## clean ruthenium (0001) versus OH-terminated amorphous SiO2 (4.1 OH/nm²), initial uptake of bis(ethylbenzene)molybdenum with no inhibitor, 10 Pa precursor partial pressure
transition-state theory on optB88-vdW//r2SCAN+rVV10 (no better than guessing on published processes) results
remark: r2SCAN+rVV10 missed its lab check on sticking probabilities; first steps on ideal surfaces, not a film's selectivity; one patch of a glass that a learned potential made; the limits are for a further step that takes 1 s or no time; the slab has a lower form; this approach missed its lab check on selectivity; uptake on Ru(0001) may be too high; uptake on SiO2 is rough
lower limit of log10 of the uptake rate on Ru(0001) over that on SiO2 (150 °C): 0.0
lower limit of log10 of the uptake rate on Ru(0001) over that on SiO2 (250 °C): 2.0
lower limit of log10 of the uptake rate on Ru(0001) over that on SiO2 (350 °C): 2.6
upper limit of log10 of the uptake rate on Ru(0001) over that on SiO2 (150 °C): 3.2
upper limit of log10 of the uptake rate on Ru(0001) over that on SiO2 (250 °C): 6.3
upper limit of log10 of the uptake rate on Ru(0001) over that on SiO2 (350 °C): 8.4